Q: What does HSE12 give for MoSi2-type AlAu₂ [I4/mmm, tetragonal] ((001) biaxial strain, ε = -0.5%)?
A: The theoretical band gap is 0.00 eV.
Experiment gives unstrained AlAu2 (phase not stated) a band gap of 0 eV (metallic, no gap).

Task: estimate the HSE result for B11 CuTi ((100) biaxial strain, ε = -2.4%).
Answer: theoretical band gap 0.00 eV

Task: estimate the HISS result for AsNbZr [I4/mmm, tetragonal] (+1.6% biaxial strain in (001), no Poisson relaxation).
Answer: theoretical band gap 0.00 eV

Q: What does vdW-DF-cx give for wurtzite CdS [P63mc] (+2.25% shear strain between [0001] and [1-100])?
A: The theoretical band gap is 1.23 eV.
As measured, unstrained CdS (wurtzite, P63mc) has a band gap of 2.42 eV (at Γ).

Task: estimate the evGW0@r2SCAN result for tetragonal O₃PbTi [P4mm, tetragonal] ((110) biaxial strain, ε = +1%).
Answer: theoretical band gap 3.53 eV

Task: estimate the GW (G₀W₀@r2SCAN) result for CuNiGe3O8 [Cm].
Answer: theoretical band gap 3.58 eV

Q: What does GGA-PBEsol give for Ta2Zr3 [Fmmm] (on the lattice of Ta2Nb3)?
A: The theoretical band gap is 0.00 eV.

Task: estimate the DD-PBE0 result for Li₂LuSe₄Y [P2/m, monoclinic].
Answer: theoretical band gap 2.61 eV